Calculated properties

| Crystal | Symmetry | Case | Method | Calculated widest band gap in the vicinity of the Fermi level [eV] | Calculated energy gap between occupied and unoccupied states [eV] |
|---|---|---|---|---|---|
| Ga$_3$InP$_2$Sb$_2$ | P-4m2 | neutral In$_\text{Ga}$ defect (next to 4 Sb), periodic cell with 32 atoms | r2SCAN+SOC | 0.216 | 0.216 |
| Fr2RbGaF6 | Fm-3m | neutral Fr vacancy, 30-atom cell | DFT-PBEsol | 6.025 | 0.000 |